| compound | space group | theory | remark | mixing energy relative to NaInS2 and AgInS2 in the R-3m structure [meV per atom] |
|---|---|---|---|---|
| NaAg2In3S6 | C2/m, no. 12 | PW91 | doubtful: it includes the strain energy of another functional's geometry | -4.159 |